{"compound": "Sr3As2", "space_group": "P-3m1", "method": "PBEsol+D3(BJ)", "calculated energy band gap [eV]": 0.55}
{"compound": "Ca4Rh3H12", "space_group": "Im-3m", "system": "N dopant on a H site (N_H) (1-fold site), sublattice concentration 1/24", "method": "r2SCAN", "remark": "doubtful", "electronic density of states near the Fermi level (within about 0.4 eV) [states/eV per atom]": 0.088}